Crystal & System & Theory & Remark & Infrared band strength per cell for out-of-plane polarisation [km/mol] \\
\hline
α-cristobalite SiO2(101) with 4.9 single silanols per nm² & band of the O-H stretch of OH bonded to Hf (the 2nd highest in wavenumber of 3 such; one mode per cell) at the reacting site before the step Hf-O-H* + Zr(NMe2)4 → Hf-O-Zr(NMe2)3* + HNMe2 (earlier: HfCl4 binds at O-H and loses Cl as HCl, then H2O replaces the grafted group's Cl with OH, releasing HCl (three times)), 1.6 nm² cell & rev-vdW-DF2 & not checked against measurements & 0.9 \\